Simulation summary

At the DD-r²SCANH level, NS2O [P-1] shows a calculated smallest direct gap of 4.442 eV.
At the r²SCAN level, HgZn4SeTe4 [R3m] (remark: doubtful) shows a mean lattice thermal conductivity at 300 K of 1.841 W/(m K), a lattice thermal conductivity along the c axis at 300 K of 0.805 W/(m K) and a mean lattice thermal conductivity at 300 K with a single isotope of each element of 1.875 W/(m K).
According to HSE, beryllium copper indium selenide (BeCuInSe3) [Cm] (constrained to the BeCuGaSe3 lattice) has a calculated band gap of 1.7 eV.
At the SCAN+rVV10 level, HgSnSe [Cmme] (+2% biaxial strain in the (001) plane) (remark: doubtful) shows an energy relative to the unstrained cell of 6.376 meV/atom.